Simulation summary

With LAK, we obtain for GaAl2B2P3N2 (space group Imm2) (remark: doubtful: it includes the strain energy of another functional's geometry) a mixing energy relative to GaAl₂B₂N₅ and GaAl₂B₂P₅ in the Imm2 structure of 438.4 meV/atom.